Calculations on Zn(C₂H₅)(hfac)/Ru(0001) (hfac: hexafluoroacetylacetonate) with detailed balance with unit sticking on r²SCAN+rVV10//rev-vdW-DF2 (remark: the same calculation in rev-vdW-DF2 missed its lab check on binding energies) yield a log10 k_des (s⁻¹) at 200 °C of -19.5, a log10 k_des (s⁻¹) at 300 °C of -12.6 and a log10 k_des (s⁻¹) at 400 °C of -7.8. Calculations on AlCl₃(ads) on Mo(111) with detailed balance with unit sticking on r²SCAN+rVV10//rev-vdW-DF2 (remark: the same calculation in rev-vdW-DF2 missed its lab check on binding energies) yield a log10 k_des (s⁻¹) at 200 °C of -28.8, a log10 k_des (s⁻¹) at 300 °C of -20.9 and a log10 k_des (s⁻¹) at 400 °C of -15.4.